a-In-Zn-O (cation ratio In:Zn = 1:3), O atom (bonded to 2 In and 2 Zn; 3.22 Å from the defect) at interstitial H (charge +1; as a hydroxyl; nearest metals Zn at 2.4 Å, Zn at 2.4 Å, Zn at 2.6 Å, In at 2.6 Å and In at 2.9 Å) | r2SCAN meta-GGA (remark: not checked against measurements; a learned potential made the glass; without the cell's charged background, about 0.2 eV higher per unit of positive charge; with the core hole its sign may differ) | O 1s binding energy shift in the initial-state approximation, relative to the O mean in the pristine film 0.14 eV | change in the atom's initial-state O 1s binding energy on introducing the defect 0.23 eV
Lu replacing Al at the 180° (10-10) DW in wurtzite-phase AlN, zigzag IDB* wall, defect charge q = 0, A_wall = 185 Å² per defect | r2SCAN on r2SCAN+rVV10 geometries (remark: not checked against measurements) | E_bind (defect–wall, positive when attractive) 0.039 eV | abs(E_domain 1 − E_domain 2) of the defect 0.000 eV
TS of the silylation MoOF4(g) + SiHCl3(g) → MoO(SiCl3)F3(g) + HF(g), singlet PES | ωB97X-V | d(H–F) of the forming bond 1.23 Å | forming-bond H-F Mayer BO 0.36
sapphire (Al2O3), C incorporated on the O sublattice neighboring Zn incorporated on the Al sublattice, charge -1, spin 1, about C1 symmetry, nucleus: O with 4 Al at 1.84 to 1.97 Å, 2.71 Å from the atom with the most spin | HSE06 hybrid DFT | isotropic hyperfine interaction with the oxygen-17 nucleus -13.6 MHz | anisotropic ¹⁷O hyperfine coupling constant b (A∥ = a + 2b) -3.19 MHz | ¹⁷O nuclear quadrupole coupling e²Qq/h 2.16 MHz | η_EFG 0.41 | local spin population from Voronoi analysis 0.041 electrons | PAW-sphere s spin population of the atom 0.003 electrons
a 6-layer stack of WS2 in AbA BcB AbA CaC BcB CaC stacking, sites lettered from the bottom, anions in capitals | HSE06-D3(BJ) on r2SCAN+rVV10 geometries (remark: not checked against measurements) | electrostatic potential difference (vacuum above minus vacuum below) 52.1 mV | 2D sheet polarization normal to the plane (positive toward the top) 0.461 pC/m
H-containing amorphous SiOCN (11 at.% H, simulated as Si40O40N18C10H14), reaction Si-C + HCl → Si-Cl + H-C of one molecule with one Si-C bond, at one 2.03 Å bond picked for a low transition state, with the attacked Si bonded to 1 O, 1 N and 2 C, and the leaving C to 4 Si at angles of 99°, 115° and 116° to the bond, at the transition state | r2SCAN+rVV10 (remark: the glass is a bond-switching model; the highest of 2 saddles) | Bader atomic charge Q of the attacked silicon centre 2.88 e | partial charge (Bader) on the leaving C -2.41 e | atoms-in-molecules (AIM) net charge of the molecule's chlorine -0.64 e | atoms-in-molecules (AIM) net charge of the transferred hydrogen 0.29 e
AsO(C2H3O2)(OH)⁻ (aq), trigonal pyramidal, singlet, ligand bound by 1 carboxyl O; ligand, in any protonation state: acetate | B3LYP-D4/C-PCM with no outer waters | largest harmonic vibrational wave number ν̃ 3730 1/cm
Pt (space group Fm-3m, No. 225), I interstitial, ground-state configuration, I in 9-fold Pt coordination, matrix Pt forced out of lattice positions, gaseous I2 as iodine reservoir | r2SCAN meta-GGA (remark: not checked against measurements; run without spin, though r2SCAN would give the crystal moments; the small cell strains the interstitial, raising its energy) | solution energy without ZPE correction 7.44 eV | E_sol (with ZPE) 7.47 eV
amorphous In-Ga-Zn-O (In:Ga:Zn = 1:4:1), O atom (bonded to 1 In and 2 Ga; 3.08 Å from the defect) at an O vacancy holding one H (charge -1; as H on metal; the missing O was bonded to 3 Ga and 1 Zn; nearest metals Ga at 1.5 Å, Ga at 1.8 Å, Zn at 2.2 Å, Ga at 2.4 Å and Zn at 3.4 Å) | LAK on r2SCAN geometries (remark: such values missed their lab check; a learned potential made the glass; it may ionize in a larger cell; metals trap two of the electrons, and in HSE06 such forms are almost never as stable as charge +1) | ¹⁷O C_Q 4.80 MHz
addition MoO2(acac)2(g) + N2H4(g) → MoO(NH2NH)(acac)2(OH)(g), acac: acetylacetonate | ωB97X-D3(BJ) | Mo partial charge in the first reactant (Hirshfeld scheme) 0.93 e | reacting H-N bond distance in reactant 2 1.02 Å | Mayer's bond order for the reacting hydrogen-nitrogen bond in the second-listed reactant 0.99
product complex of the gas-phase protolysis Ru(Me-amd)2(CO)2 + HI → Ru(Me-amd)I(CO)2 + HMe-amd, singlet; HMe-amd: N,N'-dimethylacetamidine, Me-amd: N,N'-dimethylacetamidinate | ωB97M-V//ωB97X-D3(BJ) (remark: not checked against measurements) | ΔH(298 K) relative to separated reactants -158.5 kJ/mol
InGaZnO4 quenched into the amorphous state at 270 K ps⁻¹, O atom (neighbours Ga at 1.86 Å (which has 4 O), Zn at 2.05 Å (4 O), In at 2.18 Å (6 O), In at 2.36 Å (6 O); 2.58 Å from the defect) at an O vacancy (charge 0; the missing O was bonded to 1 In, 2 Ga and 1 Zn; nearest metals In at 1.2 Å, Ga at 1.7 Å, Ga at 2.3 Å, Zn at 2.6 Å and In at 3.6 Å), convolved with a 1 eV broadening function, energies calibrated on the observed peak of ZnO | r2SCAN with half a core hole (remark: such values missed their lab check; a learned potential made the glass) | O K-edge XANES onset energy at σ = 0.25 Mb 532.02 eV | absorption-weighted mean photon energy ⟨E⟩ at the O K edge from 528 to 548 eV 538.51 eV | E_peak (O K-edge XAS, peak 1 of 3) 534.2 eV | E_peak (O K-edge XAS, 2nd of 3 peaks) 537.1 eV | position of the 3rd of 3 oxygen K-edge X-ray absorption peaks 539.7 eV